Computed values

Compound, Space group, System, Theory, Remark, Result
ZrNbN, P4/nmm, "(100) surface, 8.2 Å film", optB86b-vdW, -, computed band gap 0.00 eV
Ag2InGaTe4, "I-42m, No. 121", -, DFT (PBEsol), -, elastic constant C44 21.55 GPa; Poisson's ratio (Hill average) 0.352; longitudinal speed of sound in a polycrystal 3.345 km/s; transverse speed of sound in a polycrystal 1.598 km/s; elastic Debye temperature 169.6 K
Cd2ZnSSe2, "Cmc2_1, No. 36", "(1 1 0) surface, film thickness 18.6 Å", DFT-LDA, -, ionization potential 5.60 eV
YCoGa, P-62m, "(10-10) surface, 11.9 Å film", SOGGA, -, work function 3.04 eV
Mo2Cr, "P-3m1, No. 164", "(0001) surface, film thickness 10.6 Å", DFT (PBEsol), -, density of states within about 0.2 eV of the Fermi level 0.760 states/eV per atom
Be2Zn2STe3, "Pmm2, No. 25", -, DFT (PBEsol), -, computed band gap 1.47 eV
Pd4Cu5, Immm, -, DFT (PBEsol), -, energy of formation -0.08 eV per atom
Ta5Nb3, "P4/mmm, No. 123", "(1 1 0) surface, film thickness 11.6 Å", DFT (PBEsol), -, surface energy 2.47 J/m²
NaLaSe2, "R-3m, No. 166", "V_La^{0}, vs. pure elements, 52 atoms/cell", vdW-DF-C09, doubtful: it includes the strain energy of another functional's geometry, defect formation energy 9.01 eV
Pb3SnO, "Pm-3m, No. 221", -, DFT (PBEsol), -, energy of formation -0.34 eV per atom
Zr4CrZn3, "P4/mmm, No. 123", "(1 1 0) surface, film thickness 11.6 Å", HSE06 hybrid DFT, -, net moment 0.05 μB per atom
Sc3Hf2ZrIr6, "Cmmm, No. 65", -, PET-OMat-S (machine-learned potential), -, energy of formation -0.97 eV per atom